| Crystal | Case | Theory | Remark | Core-level C 1s binding energy (from the vacuum level of the adsorbate-free surface, calibrated to one measured line) [eV] |
|---|---|---|---|---|
| am-SiO<sub>2</sub> with a surface OH concentration of 4.1 per nm² | C atom (in C16H41HfN4; bonded to 3 H and C; C-C 1.52 Å) of reacted Hf(NEt2)4 (turned into C16H41HfN4 (with H from the slab, on O)), coverage 0.34 per nm² | HSE06 ΔSCF on r2SCAN+rVV10 geometries | its lab check passed, but had no case like this; one small patch, and a learned potential made the glass; the surface is metastable, as it has a lower form; other products may be lower | 289.19 |